First-principles data

According to HISS, a substitutional silicon defect (Si_C) near the SiO2-on-SiC interface (4H polytype, (1-100) plane) (in 4H-SiC, d = 0.7 Å from interface 1, site CN = 4 (Si)) (remark: one site in one model; includes a wider rearrangement of the stack; the same calculation in HSE06 missed its lab check) has an effective correlation energy U (charge +3) of 0.09 eV and an effective correlation energy U (charge +2) of 1.01 eV.